DFT results

formula; space group; theory; result
cubic Ba2YTaS6; Fm-3m, no. 225; r2SCAN+rVV10; "dE_g/dP -19.0 meV/GPa; calculated band-gap deformation potential dE_g/d ln V 1.43 eV; calculated rate of change of the minimum vertical gap with the natural logarithm of volume 1.43 eV; bulk modulus of elasticity 75.1 GPa"
orthorhombic RbCuHfTe2S; Cmcm, no. 63; r2SCAN+rVV10; "average net Bader charge per Rb atom 0.79 e; average net Bader charge per Cu atom 0.32 e; average net Bader charge per Hf atom 1.97 e; average net Bader charge per Te atom -0.95 e; average net Bader charge per S atom -1.17 e"
orthorhombic BiClF2; Cmcm, no. 63; r2SCAN+rVV10; calculated band-gap energy 3.93 eV
orthorhombic TiPdPt; Pnma, no. 62; r2SCAN; "shear modulus of elasticity 56.0 GPa; elastic modulus 154 GPa; ν 0.37; volumetric mass density 12.7 g/cc; bulk modulus of elasticity 201 GPa; universal anisotropic index 0.44"
monoclinic Sc3NpS6; P2_1/m, no. 11; r2SCAN shifted to the HSE06 gap; "index of refraction along b at a wavelength of 589 nm 2.79; n(589 nm) at 28° from the a axis 3.06; n(589 nm) at 48° from c 3.10"
orthorhombic C4H4CdN10; Pbcn, no. 60; r2SCAN+rVV10; "electron effective mass for density of states calculations 3.5 m0; effective density of states in the conduction band at 300 K 1.6e+20 per cm³; E_CB2 − E_CB1 0.00 eV; mh 4.4 m0; mdh* 4.6 m0; Nv at 300 K 2.4e+20 per cm³"
monoclinic C11H9N5O; P2_1, no. 4; r2SCAN with spin–orbit coupling; "energy separation of the spin-split valence bands 0.00 meV; conduction band spin-splitting energy 0.00 meV"
cubic Fr2KBiF6; Fm-3m, no. 225; r2SCAN shifted to the HSE06 gap with spin–orbit coupling; "refractive index in the long-wavelength limit 1.61; high-frequency dielectric constant 2.58; real part of the complex refractive index at 589 nm 1.63; V-number 41; direct absorption edge (α = 1 μm⁻¹) 5.44 eV; calculated absorption onset relative to the band gap 0.11 eV"
orthorhombic Y5GaBi2; Pnma, no. 62; r2SCAN+rVV10; "μ0M 0.098 T; electron spin polarisation at εF 41 %"
orthorhombic Ba2FeSbSe5; Pnma, no. 62; r2SCAN+rVV10; "11 component of the elastic stiffness tensor in Voigt notation 63.9 GPa; 12 component of the elastic stiffness tensor in Voigt notation 16.2 GPa; 13 component of the elastic stiffness tensor in Voigt notation 15.5 GPa; 22 component of the elastic stiffness tensor in Voigt notation 56.3 GPa; 23 component of the elastic stiffness tensor in Voigt notation 27.8 GPa; 33 component of the elastic stiffness tensor in Voigt notation 41.6 GPa"
monoclinic Pt2Ag6Au; C2/m, no. 12; r2SCAN; "shortest Ag–Ag distance 2.84 angstrom; dNN(Pt–Au) 2.84 angstrom; dNN(Pt–Ag) 2.85 angstrom"
tetragonal CaCuAlGe2; I-4m2, no. 119; r2SCAN; "reflectivity at 450 nm 53 %; reflectivity at 550 nm 49 %; reflectivity at 633 nm 47 %; reflectivity at 650 nm 47 %"